{"compound": "Y2Pd2Al", "space_group": "P4/mbm", "system": "neutral H interstitial, 30-atom cell, from the pure elements", "method": "GGA-PBEsol", "defect formation energy [eV]": -0.4}
{"compound": "RuVTi2O6", "space_group": "R3, No. 146", "system": "neutral v_Ti defect (site 2 of 2), 40-atom cell, chemical potentials of the pure elements", "method": "HSE", "remark": "doubtful: it includes the strain energy of another functional's geometry", "defect formation energy [eV]": 3.3}
{"compound": "YSc2RhAl3Si2", "space_group": "Amm2", "system": "neutral Si vacancy, 36-atom cell, from the pure elements", "method": "GGA-PBEsol", "defect formation energy [eV]": 2.6}
{"compound": "Al3AuZr2", "space_group": "R-3m, No. 166", "system": "neutral V_Al defect, 48-atom cell, chemical potentials of the pure elements", "method": "HSE", "remark": "doubtful: it includes the strain energy of another functional's geometry", "defect formation energy [eV]": 2.9}
{"compound": "AlAuNiHf", "space_group": "P-3m1, No. 164", "system": "neutral V_Hf defect, 32-atom cell, chemical potentials of the pure elements", "method": "r²SCAN", "defect formation energy [eV]": 3.4}
{"compound": "CuIrLa2Mg4", "space_group": "Amm2, No. 38", "system": "neutral V_Mg defect (next to 1 Cu, 2 Ir, 5 La and 4 Mg), 24-atom cell, chemical potentials of the pure elements", "method": "r²SCAN", "defect formation energy [eV]": 1.8}
{"compound": "HfFe2Ge", "space_group": "Fm-3m", "system": "neutral Hf vacancy, 32-atom cell, from the pure elements", "method": "PET-OMat-S (machine-learned potential)", "defect formation energy [eV]": 3.5}
{"compound": "Zn10AuPt4", "space_group": "C2/m, No. 12", "system": "neutral Au_Pt defect (site 1 of 2), 45-atom cell, chemical potentials of the pure elements", "method": "r²SCAN", "defect formation energy [eV]": 0.7}
{"compound": "Zr2RhNiCu2In2", "space_group": "P-4m2", "system": "neutral Zr vacancy, 32-atom cell, from the pure elements", "method": "r²SCAN", "defect formation energy [eV]": 1.8}
{"compound": "CoYGe", "space_group": "P4/nmm, No. 129", "system": "neutral V_Y defect, 24-atom cell, chemical potentials of the pure elements", "method": "GGA-PBEsol", "defect formation energy [eV]": 3.3}
{"compound": "ZnPd6W", "space_group": "P4/mmm, No. 123", "system": "neutral W_Zn defect, 32-atom cell, chemical potentials of the pure elements", "method": "r²SCAN", "defect formation energy [eV]": 3.0}
{"compound": "PtTiSe3Te", "space_group": "P3m1, No. 156", "system": "neutral Se_Te defect, 24-atom cell, chemical potentials of the pure elements", "method": "r2SCAN+rVV10", "remark": "doubtful: it includes the strain energy of another functional's geometry", "defect formation energy [eV]": -0.3}
{"compound": "ZnHgTe2", "space_group": "P1, No. 1", "system": "neutral V_Te defect (site 5 of 6), 24-atom cell, chemical potentials of the pure elements", "method": "HSE", "defect formation energy [eV]": 1.5}
{"compound": "Zn3CdS3Se", "space_group": "P3m1, No. 156", "system": "neutral Cd_Zn defect (next to 1 S and 3 Se), 32-atom cell, chemical potentials of the pure elements", "method": "r²SCAN", "defect formation energy [eV]": 0.6}
{"compound": "Al8P6AsSb", "space_group": "Amm2, No. 38", "system": "neutral Sb_i defect, 32-atom cell, chemical potentials of the pure elements", "method": "GGA-PBEsol", "remark": "doubtful: the cell, or its vacuum, may be too small for this result", "defect formation energy [eV]": 3.6}
{"compound": "Hg7SeTe6", "space_group": "Cm, No. 8", "system": "neutral V_Te defect (site 1 of 6), 42-atom cell, chemical potentials of the pure elements", "method": "GGA-PBEsol", "defect formation energy [eV]": 1.6}
{"compound": "Hf4Co7Ge3Si3", "space_group": "R3m", "system": "neutral Co-on-Ge antisite, 34-atom cell, from the pure elements", "method": "r²SCAN", "remark": "doubtful: the cells may be in different spin or electronic states, so their differences needn't come from the stated change", "defect formation energy [eV]": 1.0}
{"compound": "Ga4BAs4Sb", "space_group": "R3m, No. 160", "system": "neutral V_As defect (site 1 of 4), 40-atom cell, chemical potentials of the pure elements", "method": "DFT-LDA", "remark": "doubtful: it includes the strain energy of another functional's geometry", "defect formation energy [eV]": 1.4}
{"compound": "Ni2PtRhGe2", "space_group": "P4mm, No. 99", "system": "neutral V_Rh defect, 24-atom cell, chemical potentials of the pure elements", "method": "r²SCAN", "defect formation energy [eV]": 0.9}
{"compound": "InAgMg3", "space_group": "Pm-3m, No. 221", "system": "neutral V_Mg defect (14-fold site), 30-atom cell, chemical potentials of the pure elements", "method": "TM", "remark": "doubtful: it includes the strain energy of another functional's geometry", "defect formation energy [eV]": 0.4}
{"compound": "Ge3Bi2S6", "space_group": "R3m, No. 160", "system": "neutral V_S defect (site 1 of 6), 33-atom cell, chemical potentials of the pure elements", "method": "DFT-LDA", "remark": "doubtful: it includes the strain energy of another functional's geometry", "defect formation energy [eV]": 2.4}
{"compound": "Sc2TeSe", "space_group": "R-3m, No. 166", "system": "neutral Te_i defect, 28-atom cell, chemical potentials of the pure elements", "method": "DFT-LDA", "remark": "doubtful: it includes the strain energy of another functional's geometry", "defect formation energy [eV]": 2.7}
{"compound": "WTi", "space_group": "Pmmn, No. 59", "system": "neutral V_W defect (next to 4 Ti and 4 W), supercell size: 32 atoms, chemical potential limit: Ti-rich", "method": "HSE", "remark": "doubtful: it includes the strain energy of another functional's geometry", "defect formation energy [eV]": 2.6}
{"compound": "Ga2Mn2YC", "space_group": "P4/mmm, No. 123", "system": "neutral V_C defect, 24-atom cell, chemical potentials of the pure elements", "method": "r²SCAN", "defect formation energy [eV]": 0.5}